DFT results

* the transition state of the gas-phase ligand exchange Pt(CH3)2(cod) + SiH3N(CH3)2 → Pt(N(CH3)2)(CH3)(cod) + SiH3CH3, singlet path; cod: 1,5-cyclooctadiene: ωB97X-D3(BJ) r_Pt–C (breaking bond) 2.49 Å, MBO(Pt–C) for the breaking bond 0.38, r_Si–N (breaking bond) 1.87 Å, MBO(Si–N) for the breaking bond 0.71, Pt···N separation in the nascent bond 2.21 Å, Pt–N Mayer bond order (forming bond) 0.32
* ligand-exchange pathway from Pt(CH$_{2}$CHCH$_{2}$)$_{2}$ + BH$_{3}$ to PtH(CH$_{2}$CHCH$_{2}$) + BH$_{2}$CH$_{2}$CHCH$_{2}$ in the gas phase: ωB97X-D3(BJ) length of the reacting Pt–C bond in the first reactant 2.11 Å, Mayer's bond order for the reacting platinum-carbon bond in the first-listed reactant 1.77, Hirshfeld partial charge on the Pt atom of the first reactant 0.27 e, reacting B-H bond distance in reactant 2 1.20 Å, Mayer bond order (MBO) of the reactive B–H bond in the second reactant 0.98, Hirshfeld charge on B in the second reactant 0.18 e
* the transition state of the gas-phase protolysis Pt(CH3)2CpCl + HCl → Pt(CH3)CpCl2 + CH4, singlet path, step 1 of 2: ωB97X-D3(BJ) r(Pt–C) of the scissile bond 2.28 Å, bond order (Mayer) of the Pt–C bond broken on going from reactants to products 0.53, r(H–Cl) of the scissile bond 1.93 Å, bond order (Mayer) of the H–Cl bond broken on going from reactants to products 0.34, r_Pt–Cl (bond formed during the reaction) 3.42 Å, Mayer bond order of the Pt–Cl bond formed in the reaction 0.14
* TS of the protolysis Pt(CH$_{2}$CHCH$_{2}$)$_{2}$(g) + CH$_{3}$CH$_{2}$OH(g) → Pt(CH$_{2}$CHCH$_{2}$)(CH$_{3}$CH$_{2}$O)(g) + CH$_{3}$CHCH$_{2}$(g), on the S = 0 spin surface: ωB97X-D3(BJ) r_Pt–C (breaking bond) 2.21 Å, MBO(Pt–C) for the breaking bond 0.76, r_H–O (breaking bond) 1.26 Å, MBO(H–O) for the breaking bond 0.37, Pt···O separation in the nascent bond 2.05 Å, Pt–O Mayer bond order (forming bond) 0.46